Calculated properties

formula, space group, case, theory, remark, result
Fe4Ni3, I4/mmm, -2.4% uniaxial strain along [001], PBEsol, "doubtful: the average over energy may be far from the value at the Fermi level itself, and can even change the other way", density of states within about 0.2 eV of the Fermi energy 0.949 states/eV per atom; spin polarisation of the electronic states near the Fermi level -15.45 %
tetragonal Nb4W5Mo, #123, -2.4% uniaxial strain along [100], r2SCAN, -, density of states within about 0.2 eV of the Fermi energy 0.501 states/eV per atom; strain energy E_s 11.14 meV per atom; uniaxial stress (tension positive) -8.925 GPa
NbCd3, Pm-3m, -, MS0, -, density of states within about 0.2 eV of the Fermi energy 0.406 states/eV per atom; Fermi velocity averaged over the Fermi surface 4.974 10⁵ m/s
La4PtSe3, Cmmm, -1% uniaxial strain along [010], vdW-DF, -, density of states within about 0.2 eV of the Fermi energy 0.768 states/eV per atom